At the r²SCAN with HSE06 band edges level, Sb vacancy in Ti2Rh2SbAs (Pm) (site 1b at 0.37 0.5 0.62) (remark: further charges may be stable) shows a transition level above valence band (+1/0) of 0.60 eV, a transition level below conduction band (+1/0) of 0.89 eV, a transition level above valence band (0/-1) of 0.86 eV, a transition level below conduction band (0/-1) of 0.63 eV, a transition level above valence band (-1/-2) of 0.93 eV and a transition level below conduction band (-1/-2) of 0.56 eV.
At the DD-RSH-CAM level, Li_Mg in ordered Mg0.5Cd0.5Te (I-42d) (remark: further charges may be stable) shows a transition level above valence band (+1/-1) of 0.55 eV and a transition level below conduction band (+1/-1) of 2.43 eV.
According to DFT-r2SCAN, LaNi3 (01-12) (R-3m) (terminated by 3 Ni over La) has an outer atoms move out from slab middle (Ni) of -0.25 Å.
According to DFT-r2SCAN, tetragonal tungsten bronze Ba3O15Ta5 (110) (terminated by a half layer of O over a half layer of Ba, O, a half layer of O and Ta2O2) has a surface energy of 1.18 J/m².
According to r²SCAN+rVV10, the (101) surface of Cu2GaAlTe4 (I-42m) (ending in half a plane of Ga over Te) has an outer atoms move out from slab middle (Ga) of -0.87 Å.
At the r²SCAN+U+rVV10 level, H2Mg4NiO6 (P-3m1) shows an exfoliation energy of 32.4 meV/Å², an exfoliation energy of 19 meV/atom, an exfoliation energy from a better stacking of 40.4 meV/Å², a layer ionisation energy of 3.11 eV and a layer electron affinity of 0.58 eV.
At the DFT-r2SCAN level, CrO4Sn (P21/c) shows a net moment of 0.33 μB per atom.
At the r²SCAN with HSE06 band edges level, V_Sr in Ga3O14SbSi2Sr3 (P321) (under the most favorable growth conditions for the defect) shows a formation energy with Fermi level in mid gap of 2.37 eV.
At the DFT-r2SCAN level, Ge2NiY (010) (Cmcm) (terminated by Ge over Y) shows a surface energy of 1.50 J/m².
According to r²SCAN+rVV10 with HSE06 band edges, Sc_i in PSScSe3 (P-1) has an emission width at 300 K (electron capture at charge +2) of 0.29 eV.
At the r²SCAN+rVV10 with HSE06 band edges level, In on Se's site in SrIn2Se4 (Fddd) (site 32h at 0.02 0.25 0.59, in the growth that favours it most) (remark: further charges may be stable) shows a formation energy with Fermi level in mid gap of 1.79 eV.
According to r²SCAN with HSE06 band edges, As_Se in AgBSe2 (I-42d) (under the most favorable growth conditions for the defect) has a formation energy with Fermi level in mid gap of 0.99 eV.
At the r²SCAN+rVV10 level, In3SbTe2 (Immm) shows a volume of 28.8 Å³ per atom.
At the DFT-r2SCAN level, Be on Ga's site next to a vacancy of Ga in zinc-blende GaAs (F-43m) (remark: Be_Ga–v_Ga can rearrange into a lower defect) shows a lowest energy found relative to the nearest pair (charge -4, 5.67 Å apart) of -0.32 eV.
According to r²SCAN+rVV10, CuGaSeTe (101) (I212121) (terminated by Te over Ga, from the bulk band edges) has an ionization potential of 4.90 eV.
At the DFT-r2SCAN level, the (100) surface of NdCrOSe2 (C2/m) (ending in Se over O and, on the other side, ending in Se over 2 Cr) shows a mean surface energy of 1.10 J/m² and a mean tensile surface stress averaged over directions of 0.9 N/m.